Calculated properties

LiAgO in Cmmm; PBEsol; density of states within about 0.4 eV of the Fermi level: 0.104 states/eV per atom; shear modulus (Hill average): 39.13 GPa; Young's modulus (Hill average): 102.2 GPa; highest zone-centre vibration of the computed cell: 623.7 cm⁻¹; Poisson's ratio (Hill average): 0.306; longitudinal speed of sound in a polycrystal: 4.797 km/s
ZrRh<sub>3</sub> in R-3m; r²SCAN; density of states within about 0.4 eV of the Fermi level: 0.834 states/eV per atom; highest zone-centre vibration of the computed cell: 224.6 cm⁻¹
TiAl<sub>3</sub> in I4/mmm, in the CrAl<sub>3</sub> lattice; r2SCAN-L; density of states within about 0.4 eV of the Fermi level: 0.499 states/eV per atom
NbAu<sub>4</sub> in I4/m; vdW-DF2; density of states within about 0.4 eV of the Fermi level: 0.899 states/eV per atom
Zr<sub>3</sub>Ti<sub>2</sub>Ag in P4/mmm; SCAN; density of states within about 0.4 eV of the Fermi level: 1.089 states/eV per atom
Hf3Se2 in I4/mmm; r2SCAN+D3(BJ); density of states within about 0.4 eV of the Fermi level: 0.321 states/eV per atom; highest zone-centre vibration of the computed cell: 219.5 cm⁻¹
Cr<sub>2</sub>Ru in Fd-3m; WC; density of states within about 0.4 eV of the Fermi level: 0.806 states/eV per atom
Y<sub>6</sub>Zn<sub>4</sub>InGa in C2/m; BEEF-vdW; density of states within about 0.4 eV of the Fermi level: 0.796 states/eV per atom
Ge<sub>2</sub>Sn<sub>5</sub>Si in Cmm2; r2SCAN+rVV10; density of states within about 0.4 eV of the Fermi level: 0.105 states/eV per atom
MoGeO<sub>2</sub> in C2/m, in the MoSnO<sub>2</sub> lattice; rVV10; density of states within about 0.4 eV of the Fermi level: 0.540 states/eV per atom; highest zone-centre vibration of the computed cell: 442.1 cm⁻¹; largest spin moment on one atom: 1.417 μB
Lu<sub>2</sub>HfIr<sub>3</sub>Co<sub>3</sub>In<sub>3</sub> in Imm2; HSE06 (remark: not the ground state); density of states within about 0.4 eV of the Fermi level: 0.442 states/eV per atom; spin polarisation near the Fermi level: -8.75 %; largest spin moment on one atom: 1.699 μB; energy of mixing from LuIrCoIn and HfIrCoIn in the F-43m structure: -135.5 meV/atom
Ca4La2AlInO2 in I4/mmm; AM05; density of states within about 0.4 eV of the Fermi level: 0.355 states/eV per atom
Nb<sub>11</sub>Os in Immm; r2SCAN+rVV10; density of states within about 0.4 eV of the Fermi level: 1.066 states/eV per atom
CoRhAg2Te8 in C2/m; HSE06; density of states within about 0.4 eV of the Fermi level: 0.256 states/eV per atom; highest zone-centre vibration of the computed cell: 257.8 cm⁻¹; energy of mixing from RhAgTe4 and CoAgTe4 in the P2/m structure: -1.701 meV/atom
Ba<sub>3</sub>InO<sub>5</sub> in I4/mcm; HSE06; density of states within about 0.4 eV of the Fermi level: 0.828 states/eV per atom
LuScHfC2 in Imm2; LDA; density of states within about 0.4 eV of the Fermi level: 0.457 states/eV per atom
W<sub>2</sub>TiMoSe<sub>8</sub> in Pmm2, +0.75% shear, axes [010] and [100]; r²SCAN; density of states within about 0.4 eV of the Fermi level: 0.293 states/eV per atom
Sr<sub>8</sub>RuIr<sub>3</sub> in Pm-3m; PBEsol; density of states within about 0.4 eV of the Fermi level: 0.724 states/eV per atom; shear modulus (Hill average): 16.28 GPa; Young's modulus (Hill average): 43.08 GPa; highest zone-centre vibration of the computed cell: 157.5 cm⁻¹; Poisson's ratio (Hill average): 0.323; longitudinal speed of sound in a polycrystal: 3.142 km/s
Ta2NbSn3Se6 in P-62m; N12; density of states within about 0.4 eV of the Fermi level: 0.418 states/eV per atom; highest zone-centre vibration of the computed cell: 311.3 cm⁻¹
Ca3AgIn2 in P4/mmm; vdW-DF3-opt2; density of states within about 0.4 eV of the Fermi level: 0.546 states/eV per atom
Ca<sub>2</sub>PdPtGe<sub>6</sub> in Amm2; r²SCAN; density of states within about 0.4 eV of the Fermi level: 0.311 states/eV per atom; highest zone-centre vibration of the computed cell: 248.9 cm⁻¹
HgSn<sub>3</sub>S<sub>2</sub>Te<sub>2</sub> in Cm; HSE06; density of states within about 0.4 eV of the Fermi level: 0.082 states/eV per atom
Cr3CoSn2 in P4mm; PBEsol; density of states within about 0.4 eV of the Fermi level: 1.016 states/eV per atom; spin polarisation near the Fermi level: 11.22 %; largest spin moment on one atom: 2.548 μB
Hf6Ag5Au in Cmm2; r2SCAN+rVV10; density of states within about 0.4 eV of the Fermi level: 0.470 states/eV per atom